Compound & Case & Method & Remark & Result \\
\hline
Al₀.₆₇Sc₀.₃₃N, layered hexagonal, buckling suppressed by constraint, Ge dopant on 12.5% and compensating V_cation on 4.17% of cation sites & stress-free, one quasi-random Al24Sc16Ge6N48 cell & PBEsol & the same calculation in HSE06 missed its lab check & calculated electronic band gap (counting any defect levels) 1.8 eV \\
a-InGaZnO (In:Ga:Zn = 2:1:1) & H atom (neighbours Ga at 1.57 Å (which has 3 O), In at 2.00 Å (4 O); nearest O at 2.44 and 2.45 Å) at an O vacancy holding two H (charge 0; as two H on metals; the missing O was bonded to 1 In, 1 Ga and 2 Zn; nearest metals In at 1.9 Å, Ga at 2.0 Å, Zn at 2.1 Å, Zn at 2.2 Å and Zn at 3.6 Å) & r2SCAN & such values missed their lab check, which had only other elements; a learned potential made the glass & C_Q (e²qQ/h) of ²H 0.079 MHz; asymmetry parameter η of the electric field gradient tensor 0.32 \\